Computed values

Compound; Symmetry; Method; Worst-axis resistivity scaling figure of merit ρ_0 × λ [×10⁻¹⁶ Ω m²]
BiIn7Rb2; P-4m2, #115; r²SCAN; 129